Computed values

At the GGA-PBEsol level, BaCoRhGe2 [I-4m2] shows a volume of 19.7 Å³/atom.

At the BEEF-vdW level, MnCoNi2Te8 [C2/m] (remark: not the ground state) shows a net moment of 0.23 μB/atom.

At the GGA-PBEsol level, NbTa2Mo [F-43m] shows an electron-phonon coupling constant λ of 0.640 and an electrons' mean free path at 300 K of 5.619 nm.

At the GGA-PBEsol level, La2Sc2InN5 [R3m] (remark: without LO-TO splitting) shows a top optical phonon of 547 cm-1.